Simulation summary

DFT-r2SCAN gives tetragonal Zn2SnGeP4 (I-4) a magnetic moment of 0.00 μB/atom. HSE06+D3 predicts that monoclinic Cd2Al2Te5 (C2) has a magnetic moment of 0.00 μB/atom.